{"formula": "trigonal Ru2CaO6", "sg": "P-31m", "xc": "TASK", "calculated energy band gap [eV]": 0.00}
{"formula": "orthorhombic MgCs2I3Br", "sg": "Immm", "xc": "DFT-PBEsol", "transverse elastic wave velocity in the polycrystal [km s⁻¹]": 1.150, "Debye temperature Θ_D from the average sound velocity [K]": 110.7}
{"formula": "antifluorite dimagnesium silicide", "case": "uniaxial [001] strain of +2.4%", "xc": "DFT-PBEsol", "lowest ω_opt(Γ) (< 0 if imaginary) [1/cm]": 239.4}
{"formula": "monoclinic CdPb2S2Se", "sg": "Cm", "xc": "DFT (LDA)", "harmonic mean of the directional hole effective masses [m_e]": 0.396}
{"formula": "trigonal Zn2CdMg3O6", "sg": "P3m1", "xc": "DFT-PBEsol", "harmonic mean of the directional hole effective masses [m_e]": 0.785}
{"formula": "Cu2HgSnS2Se2", "sg": "Fmm2", "xc": "HISS", "V/N [Å^3/atom]": 22.9}
{"formula": "trigonal Th2NAsO", "sg": "P3m1", "case": "biaxially strained by +1% in the (0001) plane", "xc": "DFT-PBEsol", "E(ε) − E(0) [meV/atom]": 2.934, "mean in-plane stress (negative in compression) [GPa]": 2.383}
{"formula": "rhombohedral ScAsS3", "sg": "R3c", "xc": "DFT-r2SCAN", "electron effective mass [m_e]": 1.60}
{"formula": "monoclinic CaMgBa2Se4", "sg": "P2/m", "xc": "DFT-r2SCAN", "electron effective mass [m_e]": 0.43}
{"formula": "hexagonal AlCa3", "sg": "P-6m2", "xc": "MACE-MPA-0 (machine-learned potential)", "elastic constant C44 [GPa]": 8.51, "polycrystalline Poisson's ratio ν (Hill average)": 0.359}
{"formula": "cubic TlIrRuHf", "sg": "F-43m", "xc": "DFT-PBEsol", "electronic density of states near the Fermi level (within about 0.2 eV) [states/eV per atom]": 0.161, "mean Fermi velocity ⟨v_F⟩ [10⁵ m/s]": 4.026}
{"formula": "Ba2AlAu", "sg": "Amm2", "xc": "DFT-r2SCAN", "V/N [Å^3/atom]": 35.5}
{"formula": "cubic Al2NiMo", "sg": "Fm-3m", "case": "biaxially strained by +2% in the (001) plane", "xc": "DFT (LDA)", "remark": "without LO-TO splitting", "maximum zone-center phonon frequency (no LO-TO splitting) [1/cm]": 331}
{"formula": "monoclinic Hg2Mg2TeSe3", "sg": "Cm", "xc": "DFT-PBEsol", "electron effective mass [m_e]": 0.07}
{"formula": "tetragonal Ag2NiLa3", "sg": "P4/mmm", "case": "same cell size and shape as Y3NiAg2", "xc": "DFT-PBEsol", "calculated energy band gap [eV]": 0.00}
{"formula": "orthorhombic AuSb", "sg": "Cmcm", "xc": "DFT (LDA)", "electronic density of states near the Fermi level (within about 0.2 eV) [states/eV per atom]": 0.367, "mean Fermi velocity ⟨v_F⟩ [10⁵ m/s]": 8.412}
{"formula": "trigonal WSi2C3", "sg": "P3m1", "xc": "DFT-PBEsol", "electronic density of states near the Fermi level (within about 0.2 eV) [states/eV per atom]": 0.267, "Hill-averaged shear modulus G_H [GPa]": 134.1, "Young's modulus (Voigt–Reuss–Hill average) [GPa]": 337.2, "elastic constant C11 [GPa]": 453.3, "elastic constant C12 [GPa]": 124.4, "elastic constant C13 [GPa]": 109.3}
{"formula": "hexagonal MoZr5C2N4", "sg": "P-6m2", "xc": "PET-OMAD-S (machine-learned potential)", "remark": "without LO-TO splitting", "maximum zone-center phonon frequency (no LO-TO splitting) [1/cm]": 666}
{"formula": "YSH", "sg": "P63/mmc", "xc": "PET-OMat-S (machine-learned potential)", "lowest ω_opt(Γ) (< 0 if imaginary) [1/cm]": 120.1}
{"formula": "trigonal Sn2ZrS3Se3", "sg": "P3m1", "xc": "HSE06+D3(BJ)", "formation energy [eV/atom]": -0.94}
{"formula": "tetragonal AlZnSc2", "sg": "P4/mmm", "case": "biaxially strained by +2% in the (110) plane", "xc": "DFT-HSE06", "remark": "without LO-TO splitting", "maximum zone-center phonon frequency (no LO-TO splitting) [1/cm]": 268}
{"formula": "orthorhombic AuInSb2", "sg": "Cmmm", "xc": "PET-OMAD-S (machine-learned potential)", "incompressibility [GPa]": 51}
{"formula": "M'-gadolinium orthotantalate", "case": "strained +4.5% in shear between [010] and [100]", "xc": "DFT-HSE06", "lowest ω_opt(Γ) (< 0 if imaginary) [1/cm]": 102.9}
{"formula": "cubic InAgZr", "sg": "F-43m", "xc": "GAM", "Hill-averaged shear modulus G_H [GPa]": 27.16, "Young's modulus (Voigt–Reuss–Hill average) [GPa]": 72.50, "elastic constant C11 [GPa]": 93.79, "elastic constant C12 [GPa]": 62.68, "elastic constant C44 [GPa]": 39.44, "polycrystalline Poisson's ratio ν (Hill average)": 0.335}
{"formula": "orthorhombic CuBiO4", "sg": "Cmmm", "case": "biaxially strained by +1% in the (001) plane, cell otherwise fixed", "xc": "DFT-r2SCAN", "electronic density of states near the Fermi level (within about 0.2 eV) [states/eV per atom]": 0.384, "E(ε) − E(0) [meV/atom]": 2.555, "mean in-plane stress (negative in compression) [GPa]": 3.355}
{"formula": "monoclinic GaSeCl", "sg": "P21/m", "xc": "DD-RSH-CAM", "calculated energy band gap [eV]": 4.08}
{"formula": "trigonal Ge3P4", "sg": "P31c", "xc": "DFT-r2SCAN", "mass per unit volume [g/cc]": 3.664, "nearest-neighbor distance averaged over all atoms [angstrom]": 2.324, "unit cell dimension a [angstrom]": 9.953, "cell parameter along the c axis [angstrom]": 7.223, "average distance from Ge to its 4 nearest neighbors [angstrom]": 2.344}
{"formula": "trigonal Hf4CN3", "sg": "P-3m1", "xc": "DFT-PBEsol", "formation energy [eV/atom]": -1.59}
{"formula": "hexagonal Zn3Pd2Mg", "sg": "P6/mmm", "xc": "OFR2", "electronic density of states near the Fermi level (within about 0.2 eV) [states/eV per atom]": 0.317}
{"formula": "tetragonal CaBaF2Br2", "sg": "P4mm", "xc": "DFT-r2SCAN", "mass per unit volume [g/cc]": 4.622, "nearest-neighbor distance averaged over all atoms [angstrom]": 2.733, "unit cell dimension a [angstrom]": 4.237, "cell parameter along the c axis [angstrom]": 7.509, "average nearest-neighbor distance at the 4-coordinate Ca site [angstrom]": 2.423}
{"formula": "V4AuCuC2", "sg": "P-6m2", "xc": "DFT-r2SCAN", "V/N [Å^3/atom]": 11.8}
{"formula": "monoclinic Pt2P3N", "sg": "P21", "xc": "PBE0", "calculated energy band gap [eV]": 1.39}